Computed values

crystal & symmetry & system & method & lowest optical phonon at the zone centre (negative if imaginary) [cm⁻¹] \\
\hline
LaYPtGe & Amm2 & - & hybrid DFT (HSE06) & 60.10 \\
Au5 Mn1 & P-62m & under 3 GPa pressure & MACE-MPA-0 (machine-learned potential) & 49.10 \\